Computed values

HSE06 run on LiSrP(11-20) (P6₃/mmc), 6.5 Å film finished: calculated band gap = 1.12 eV
GGA-PBEsol run on Ta₅Nb₄Pd(110) (P4/mmm), 9.3 Å film finished: calculated band gap = 0.00 eV
r²SCAN run on La₂NiAu₂(010) (C2/m), 6.0 Å film finished: calculated band gap = 0.00 eV
HSE06 run on NbMo₃(110) (Fm-3m), 11.2 Å film finished: calculated band gap = 0.00 eV